Simulation summary

According to HSE06, Ta$_{2}$Zr in Fd$\bar{3}$m, No. 227 has a volume of 20.2 Å³/atom.

At the PBEsol level, CuZn$_{2}$Mg$_{3}$Sr$_{6}$ in Cmmm, No. 65 shows an E$_{f}$ of -0.05 eV/atom.

At the HSE06 level, Zr$_{2}$As in I4/mmm, No. 139 (remark: without LO-TO splitting) shows a top zone-centre optical mode of 297 cm⁻¹.

According to OFR2, Ta4Cr in R-3m has a density of states within about 0.2 eV of the Fermi energy of 1.123 states/eV per atom.

At the LDA level, Nb$_{4}$Ta$_{3}$Hf in P4/mmm, No. 123 (remark: doubtful: it includes the strain energy of another functional's geometry) shows an E$_{f}$ of 0.03 eV/atom.

At the r2SCAN level, ordered In$_{0.2}$Al$_{0.8}$Sb in I$\bar{4}$, No. 82 shows a crystallographic density D$_{x}$ of 4.530 g/cm³, an average nearest-neighbor distance of 2.689 Å, an a-axis lattice constant of 9.876 Å, a unit cell dimension c of 6.250 Å and an average of the 4 shortest interatomic distances from the Sb site of 2.707 Å.

In the lab, unstrained MnTe (NiAs type, P63/mmc) shows an ordered moment of 5 μB (for Mn). According to AM05+U, MnTe in Cmc21 (-2.4% biaxial strain in the (100) plane) has a maximum local spin moment of 4.437 μB.

At the r2SCAN level, Ir$_{4}$Nb in I4/m, No. 87 shows an E$_{f}$ of -0.38 eV/atom.

Measurements on H2 (solid, P63/mmc) at ambient pressure find a band gap of 15.0 eV (solid molecular hydrogen). At the RS-DDH level, H in Pa$\bar{3}$, No. 205 (at 3 gigapascals) shows a calculated band gap of 12.88 eV.

At the PBEsol level, W6RuCo in Pm-3 shows a K$_{0}$ of 316 GPa.

According to r2SCAN, ordered PbS$_{0.375}$Se$_{0.5}$Te$_{0.125}$ in R3m, No. 160 has a lowest optical phonon frequency at Γ (imaginary shown as negative) of 17.32 cm⁻¹.

According to r2SCAN, Zr$_{3}$N$_{2}$ in R$\bar{3}$m, No. 166 (+1.2% [1$\bar{1}$00] uniaxial strain) has a volume of 14.7 Å³/atom.